First-principles data

Within DFT-r2SCAN, PtNiHf2 (P21/m) is found to have an energy of formation of -0.9 eV per atom.
Within r2SCAN+rVV10, Rb3PaU2Se6 (C2/m) is found to have an energy of formation of -1.6 eV per atom.
Within r2SCAN+rVV10, Cd2SrRb3Cl9 (P-3m1) is found to have an energy of formation of -2.1 eV per atom.
PtRuLa4 (C2/c) was studied in DFT-r2SCAN, where its energy of formation equals -0.6 eV per atom.
Within r2SCAN+U, Cu2FeF9 (P-3m1) is found to have an energy of formation of -2.0 eV per atom.
C24H38Br2NiO2P2 (P-1) was studied in r2SCAN+rVV10, where its energy of formation equals -0.2 eV per atom.
Y2Hf3Ge4 (P41212) was studied in DFT-r2SCAN, where its energy of formation equals -0.9 eV per atom.
GaIr2Mg3Y3 (P-62m) was studied in DFT-r2SCAN, where its energy of formation equals -0.6 eV per atom.
Within DFT-r2SCAN, Ir2Sr3As4 (C2/m) is found to have an energy of formation of -0.9 eV per atom.
Within DFT-r2SCAN, Sn2La4C (I4/mmm) is found to have an energy of formation of -0.7 eV per atom.
Within DFT-r2SCAN, PbTiB2O6 (R-3) is found to have an energy of formation of -2.6 eV per atom.
SnCoZrLi (F-43m) was studied in DFT-r2SCAN, where its energy of formation equals -0.5 eV per atom.